Calculated properties

formula & system & method & result \\
\hline
clean Si(111)-2×2 with adatoms & neutral Sn atom on Si's site, 1.54 nm² cell & r2SCAN+rVV10 & mean length of the Sn atom's bonds to the host (in an adatom's place) 2.75 Å; mean length of the Sn atom's bonds to the host (in the top atomic layer (a site that bears an adatom)) 2.63 Å; mean length of the Sn atom's bonds to the host (in the top atomic layer (a threefold site)) 2.62 Å; mean Sn–host bond length d$_{avg}$ at a site in the second atomic layer 2.59 Å; bond length averaged over all bonds from a third-atomic-layer Sn atom to the host lattice 2.56 Å; average Sn–host bond length for Sn in the sixth atomic layer 2.53 Å \\
clean Si(001)-2×1, with its top layer of Sb & reaction Sn (adatom) + Sb (top layer) → Sn (top layer) + Sb (adatom) (incorporation of an adatom), 2.36 nm² cell & r2SCAN+rVV10 & mean length of the Sn atom's bonds to the host (as an adatom) 3.17 Å \\